Calculated properties

Calculations on the (101) surface of Hg2SiTe4 (space group I-42m) (5.6 Å film) with r2SCAN yield an EA of 3.74 eV.
With r2SCAN, we obtain for a (110) slab of monoclinic lead zirconium oxide (PbZrO3) (space group P21/c, no. 14) (film thickness 8.7 Å) an EA of 2.65 eV.
With r2SCAN, we obtain for a slab cut parallel to the (100) plane of Ba2MgAsSb (~10 Å thick, indexed on the ordered crystal's axes, outermost Ba replaced by Sr) an EA of 2.67 eV.
Calculations on a 2D sheet of monoclinic tin dichloride (SnCl2) (space group C2/m, no. 12) (1L) with r2SCAN yield an EA of 3.91 eV.
Calculations on a 2D sheet of monoclinic Bi2Sb2S3Te3 (space group Pm, no. 6) (2 layers thick) with r²SCAN+D3(BJ)+SOC yield an EA of 5.01 eV.
Calculations on the (11-20) ilmenite-type zinc metasilicate surface (space group R-3, no. 148) (film thickness 9.5 Å) with TM yield an EA of 4.08 eV.
Calculations on the (010) monoclinic AgBi2Se3Cl surface (space group P21/m, no. 11) (film thickness 10.2 Å) with HSE06 yield an EA of 3.86 eV.
Calculations on the (010) monoclinic In3Ga2P2As3 surface (space group Cm, no. 8) (film thickness 8.2 Å) with LDA yield an EA of 4.05 eV.
With PBEsol, we obtain for a (001) slab of orthorhombic sodium hydrogen fluoride (NaHF2) (space group Pnnm, no. 58) (film thickness 5.2 Å) an EA of 1.36 eV.
Calculations on a 2D sheet of rhombohedral YHBrI (space group R3m, no. 160) (3 layers thick) with rev-vdW-DF2 (remark: doubtful) yield an EA of 3.55 eV.
Calculations on the (001) cubic SrAuP surface (space group P213, no. 198) (film thickness 13.1 Å) with r2SCAN yield an EA of 3.49 eV.
With HSEsol, we obtain for the (100) tetragonal Y2Ge3N4O3 surface (space group P-421m, no. 113) (film thickness 7.8 Å) an EA of 3.27 eV.